Calculated properties

Crystal & Symmetry & Case & Theory & Result \\
\hline
monoclinic HfTa4VC4 & P2/m, no. 10 & S at the C position (next to 2 Hf, 3 Ta and 1 V), 1 out of 16 & PBEsol & substitution energy 1.1 eV \\
Nb3Se2 & - & neutral Se vacancy in a sheet, 45-atom cell & r2SCAN & work function φ 4.0 eV \\